First-principles data

| Crystal | Method | net change in energy since the start [eV] |
|---|---|---|
| Si: the Si(001) surface with 1 B and 4 Cl added, structure fd2f1b | PBEsol | 0.18 |